Calculated properties

[GGA-PBEsol] MgCdSeTe [Pmm2]: theoretical density = 4.696 g/cm³, average nearest-neighbor distance ⟨d_NN⟩ = 2.655 Å, lattice constant a = 4.424 Å, lattice parameter b = 4.440 Å, c = 6.181 Å, mean distance between the cadmium site and the 4 closest atoms = 2.728 Å
[GGA-PBE] Zn2SeTe [Pmn21]: theoretical density = 5.325 g/cm³, average nearest-neighbor distance ⟨d_NN⟩ = 2.527 Å
[GGA-PBEsol] spinel Al2CdS4: theoretical density = 3.633 g/cm³, average nearest-neighbor distance ⟨d_NN⟩ = 2.434 Å, lattice constant a = 10.25 Å, mean distance between the aluminum site and the 6 closest atoms = 2.428 Å [observed: density 3.65 g/cm³ (spinel, phase made at high pressure), a = 10.24 Å (spinel, metastable high-pressure phase)]
[GGA-PBEsol] fcc W: theoretical density = 19.11 g/cm³, average nearest-neighbor distance ⟨d_NN⟩ = 2.827 Å, lattice constant a = 3.998 Å, mean distance between the tungsten site and the 12 closest atoms = 2.827 Å [observed: W (Im-3m): density 19.3 g/cm³ (bulk); W (γ (fcc, A1), Fm-3m): a = 4.13 Å (film, 298 K)]
[GGA-PBEsol] ordered Cd0.75Mg0.25Se0.75Te0.25 [P3m1]: theoretical density = 5.134 g/cm³, average nearest-neighbor distance ⟨d_NN⟩ = 2.637 Å, lattice constant a = 4.364 Å, c = 14.24 Å, mean distance between the magnesium site and the 4 closest atoms = 2.692 Å
[GGA-PBEsol] C2MoTi [R-3m]: theoretical density = 6.988 g/cm³, average nearest-neighbor distance ⟨d_NN⟩ = 2.148 Å, lattice constant a = 3.033 Å, c = 15.02 Å, mean distance between the molybdenum site and the 6 closest atoms = 2.162 Å
[PBE+D3(BJ)] ordered AsSbSe0.5Te2.5 [Cm]: theoretical density = 6.541 g/cm³, average nearest-neighbor distance ⟨d_NN⟩ = 2.754 Å, lattice constant a = 14.70 Å, lattice parameter b = 4.093 Å, c = 9.408 Å, lattice parameter β (conventional cell) = 95.07 degrees
[r²SCAN] Ta2O5 [Cmmm]: theoretical density = 7.564 g/cm³, average nearest-neighbor distance ⟨d_NN⟩ = 1.936 Å, lattice constant a = 3.845 Å, lattice parameter b = 13.06 Å, c = 3.865 Å, minimum Ta–neighbor distance d_min = 1.903 Å [observed: Ta2O5 (phase not stated): density 8.2 g/cm³ (given as specific gravity)]
[LDA] zinc-blende CdSe [F-43m], +1% uniaxial strain along [110]: theoretical density = 5.823 g/cm³, average nearest-neighbor distance ⟨d_NN⟩ = 2.606 Å, distance from selenium to the closest atom in its first coordination shell = 2.606 Å, first-shell Se bond distance (max.) = 2.609 Å, ⟨ε_⊥⟩ = -0.370 % [observed: unstrained CdSe (zincblende, F-43m): density 5.74 g/cm³ (300 K)]
[PBE+D3(BJ)] ordered GaSe0.5S0.5 [P63mc] (remark: doubtful): theoretical density = 4.523 g/cm³
[GGA-PBEsol] ordered YIn0.5Ga0.5N2 [R3m]: theoretical density = 6.868 g/cm³, average nearest-neighbor distance ⟨d_NN⟩ = 2.306 Å, lattice constant a = 3.324 Å, c = 31.71 Å, mean distance between the indium site and the 6 closest atoms = 2.347 Å
[GGA-PBE] AuKLi2O2 [P1]: theoretical density = 4.878 g/cm³, average nearest-neighbor distance ⟨d_NN⟩ = 2.048 Å, lattice constant a = 5.755 Å, lattice parameter b = 5.818 Å, c = 6.325 Å
[GGA-PBEsol] BGaP2 [R3m]: theoretical density = 3.786 g/cm³, average nearest-neighbor distance ⟨d_NN⟩ = 2.068 Å, lattice constant a = 3.509 Å, c = 17.58 Å, mean distance between the gallium site and the 4 closest atoms = 2.269 Å
[GGA-PBE] ordered PbZnTe0.5Se1.5 [Fmm2]: theoretical density = 5.795 g/cm³, average nearest-neighbor distance ⟨d_NN⟩ = 2.648 Å, lattice constant a = 8.558 Å, lattice parameter b = 8.927 Å, c = 13.65 Å, mean distance between the lead site and the 4 closest atoms = 3.011 Å
[GGA-PBEsol] Co2Si [P63/mmc]: theoretical density = 7.833 g/cm³, average nearest-neighbor distance ⟨d_NN⟩ = 2.285 Å, lattice constant a = 3.847 Å, c = 4.830 Å, first-shell ⟨d⟩ at the Co site = 2.473 Å [observed: Co2Si (Pnma): density 7.28 g/cm³ (273 K)]
[r2SCAN+D3(BJ)] S6Ti2Zr [P-3m1]: theoretical density = 3.454 g/cm³, average nearest-neighbor distance ⟨d_NN⟩ = 2.469 Å, lattice constant a = 3.503 Å, c = 17.16 Å, mean distance between the titanium site and the 6 closest atoms = 2.440 Å